Computed values

## AgGaLa2 (space group P4/mmm)
DFT-r2SCAN results
fractional change in magnetic moment per fractional change in volume: -0.50
bulk modulus: 54.0 GPa

## Cl6HKRu (space group P-1)
DFT-HSE06 results
calculated bandgap: 1.64 eV

## Ga2InPd2 (space group P-3m1)
DFT-r2SCAN results
formation energy per atom: -0.49 eV per atom

## Mg15Sb (space group P-6m2)
DFT-r2SCAN results
interband ε_2 at 3 eV: 4.2
interband ε_2 at 5 eV: 0.92

## O9P2Pu2 (space group C2221)
r²SCAN+U results
volume magnetization μ_0M: 0.47 T

## Fr2TlNbO4 (space group I-4)
DFT-r2SCAN results
m_h (∥ ab): 5.3 m_0
hole effective mass along the c axis: 9.0 m_0

## MoRb2SSe2 (space group C2/m)
r²SCAN+rVV10 results
shortest Mo–S bond length: 2.30 Å
shortest Mo–Se bond length: 2.37 Å
shortest Rb–Se bond length: 3.34 Å

## C5H11Cl3GaN (space group P-1)
r²SCAN+rVV10 shifted to the HSE06 gap results
refractive index at 589 nm nearly normal to the ac plane: 1.61
589 nm refractive index for polarization 32° off the c-axis: 1.64
RI at 589 nm (vibration direction 38° from a): 1.65

## Al2S4Yb (space group Cccm)
r²SCAN shifted to the HSE06 gap + spin-orbit coupling results
refractive index extrapolated to infinite wavelength: 2.14
high-frequency dielectric constant: 4.58
refractive index n (λ = 589 nm): 2.22
birefringence in the long-wavelength limit: 0.032
589 nm birefringence: 0.028
reciprocal dispersive power: 14

## CaCs2EuSb2 (space group P-4m2)
r²SCAN+rVV10 results
absolute value of eQV_zz/h at the calcium nucleus: 1.70 MHz
highest-frequency Ca NQR line: 0.364 MHz
principal component of the electric field gradient at the europium site: 7.09 ×10²¹ V/m²
electric field gradient asymmetry η at the europium nucleus: 0.00
absolute value of eQV_zz/h at the europium nucleus: 155 MHz
highest-frequency Eu NQR line: 46.5 MHz

## PuRb2SnTe4 (space group P2/m)
DFT-HSE06 results
calculated bandgap: 0.00 eV

## Cl6CuPt (space group C2/m)
DFT-HSE06 results
maximum magnitude of the atomic-sphere moment μ(Cu): 0.66 μ_B

## AuMgPd3 (space group C2/c)
DFT-r2SCAN results
density of states at the Fermi energy: 0.35 per eV per atom

## In5SnY6 (space group Immm)
DFT-r2SCAN results
Drude plasma frequency: 3.68 eV
Fermi velocity v_F (rms): 5.20 ×10⁵ m/s
electrical resistivity times electron MFP: 22.0 ×10⁻¹⁶ Ω m²
minimum plasma frequency: 3.47 eV
maximum plasma frequency: 3.88 eV
best-axis ρλ: 19.8 ×10⁻¹⁶ Ω m²

## Ca2GePd3 (space group R-3m)
DFT-r2SCAN results
density of states at the Fermi energy: 0.27 per eV per atom

## La4PS3 (space group I4/mmm)
r²SCAN+rVV10 results
mean Bader basin volume V_Bader of La: 22.5 Å³
mean Bader basin volume V_Bader of P: 31.4 Å³
mean Bader basin volume V_Bader of S: 28.4 Å³